Formula & Symmetry & System & Theory & Remark & Result \\
\hline
Ga6AlP7 & I-4m2 & - & DFT-HSE06 & - & computed maximum gap around the Fermi energy 2.229 eV; computed E_gap (HOMO-LUMO) 2.229 eV \\
KIO2F2(100) surface & Pca21 & t_film = 12.4 Å & vdW-DF & - & ionization energy 6.01 eV \\
rock-salt AgBr & Fm-3m & (110) surface, 14.0 Å film & DFT (LDA) & doubtful: it includes the strain energy of another functional's geometry & surface energy 0.48 J/m2 \\
CaNbB4 & - & slab cut parallel to the (11-20) plane, thickness ~8 Å, Ba replacing the outermost Ca atoms & DFT-PBEsol & - & ⟨d_NN⟩ 2.007 angstrom; thickness excluding van der Waals radii 8.035 angstrom; distance from a substituent to the closest unsubstituted atom of the slab 3.014 angstrom \\
V2Al3 & C2/m & - & DFT (LDA) & - & density of states N(E) averaged over approximately E_F ± 0.4 eV 0.520 states/eV per atom \\
Ti5Se4(001) surface & I4/m & t_film = 5.1 Å & HSEsol & doubtful: it includes the strain energy of another functional's geometry & surface energy 1.33 J/m2 \\
TiNiGe2 & P4/nmm & (100) surface, 5.5 Å film & DFT (LDA) & doubtful: it includes the strain energy of another functional's geometry & surface energy 2.00 J/m2 \\
ordered Mg0.5Cd0.5S & P3m1 & neutral S monovacancy (next to 3 Cd and 1 Mg), 32-atom host supercell & DFT-HSE06 & - & computed maximum gap around the Fermi energy 2.012 eV; computed E_gap (HOMO-LUMO) 2.012 eV \\
Mg3Co4Si4 & I-43m & substitutional Zn on the Mg site, 1 of 12 replaced & DFT-PBEsol & - & density of states N(E) averaged over approximately E_F ± 0.4 eV 0.416 states/eV per atom \\
CuBSSe(010) surface & Cc & t_film = 14.4 Å & DFT-HSE06 & - & computed band-gap energy 2.26 eV \\
FeCo2B & Pnma & - & DFT-HSE06 & doubtful: it includes the strain energy of another functional's geometry & formation energy per atom -0.14 eV/atom \\
MoRh2Ni & Amm2 & - & DFT-r2SCAN & - & V/N 13.3 A^3/atom \\
TiZrTaSe6 & R3 & - & rVV10 & - & lowest Γ-point phonon frequency excluding acoustic modes (imaginary reported as negative) 61.16 cm⁻¹ \\
TaNbPd & P4/nmm & - & DFT-r2SCAN & - & cell length a 3.289 angstrom; c-axis lattice parameter 9.384 angstrom \\
SnAs & - & slab cut parallel to the (100) plane, thickness ~8 Å, In replacing the outermost Sn atoms & DFT-r2SCAN & - & workfunction 4.52 eV \\
MnNi3 & I4/mmm & (100) surface, 3.5 Å film & PBEsol+SOC & not the ground state & density of states N(E) averaged over approximately E_F ± 0.2 eV 1.248 states/eV per atom; highest spin magnetic moment among all atomic sites 3.863 μ_B; magnitude of the largest atomic orbital magnetic moment 0.056 μ_B \\
SnTiNb2S8 & - & neutral Nb monovacancy (site 1 of 2) in a sheet, 36-atom host supercell & DFT-HSE06 & doubtful & workfunction 5.75 eV \\
ZrTiNbSb & I4/mmm & - & N12 & - & density of states N(E) averaged over approximately E_F ± 0.4 eV 0.755 states/eV per atom; mixing enthalpy with respect to P4/mmm Ti2NbSb and P4/mmm Zr2NbSb 35.83 meV/atom \\
ordered MgGa0.5AlIn0.5O4 & Cm & - & DFT-r2SCAN & - & electron effective mass 0.32 m_e \\
CaGe2 & P-3m1 & neutral Ge vacancy (site 3 of 4), 36-atom cell & vdW-DF3-opt1 & - & density of states N(E) averaged over approximately E_F ± 0.4 eV 0.227 states/eV per atom \\
AgZn2BO4(100) surface & I-42m & t_film = 4.7 Å & DFT-r2SCAN & - & ⟨d_NN⟩ 1.714 angstrom; slab thickness between the outermost nuclei 3.843 angstrom; separation of the closest pair of atoms 1.441 angstrom \\
BaVSnF6 & P1 & neutral F vacancy (site 5 of 6), 27-atom cell, from the pure elements & vdW-DF2 & doubtful: it includes the strain energy of another functional's geometry & defect formation enthalpy ΔH_f 4.90 eV \\
Mg4GaSn & P4/mmm & - & DFT-r2SCAN & - & elastic constant C33 80.56 GPa; elastic constant C44 31.22 GPa; Poisson's ratio (Voigt–Reuss–Hill average) 0.245; longitudinal sound velocity v_l (polycrystalline) 5.036 km/s; isotropic aggregate V_S 2.925 km/s; Debye characteristic temperature from elastic data 335.2 K \\
TaCo2Ni & R-3m & - & EAM (force field) & - & shear modulus (VRH average) 79.11 GPa; Young's modulus (Voigt–Reuss–Hill average) 211.9 GPa; elastic constant C11 344.6 GPa; elastic constant C12 178.3 GPa; elastic constant C13 146.7 GPa; elastic constant C33 344.4 GPa \\
NbCr2Se6 & C2/m & - & r2SCAN+rVV10 & - & mean Se–neighbor distance (3 nearest neighbors) 2.532 angstrom \\
Sr3Zn3Ga & P-1 & (110) surface, 8.4 Å film & DFT-HSE06 & - & density of states N(E) averaged over approximately E_F ± 0.2 eV 0.569 states/eV per atom \\
TaAl2 & Pnma & neutral Al vacancy (site 1 of 2), 24-atom cell & HISS & - & density of states N(E) averaged over approximately E_F ± 0.4 eV 0.262 states/eV per atom \\
LiGaS2 & I-42d & - & DFT-r2SCAN & - & formation energy per atom -1.21 eV/atom \\
Pt2Ag(0001) surface & P-3m1 & t_film = 14.0 Å & optB88-vdW & - & density of states N(E) averaged over approximately E_F ± 0.2 eV 0.959 states/eV per atom \\
La8As3Se5 & R-3m & - & vdW-DF3-opt1 & - & density of states N(E) averaged over approximately E_F ± 0.4 eV 0.472 states/eV per atom \\
NaInTiF6 & P312 & - & DFT-PBEsol & - & computed maximum gap around the Fermi energy 2.523 eV; computed E_gap (HOMO-LUMO) 2.523 eV \\
KV3Sb5 & P6/mmm & substitutional As on the Sb site (3-fold site), 1 of 15 replaced & HISS & - & density of states N(E) averaged over approximately E_F ± 0.4 eV 0.412 states/eV per atom \\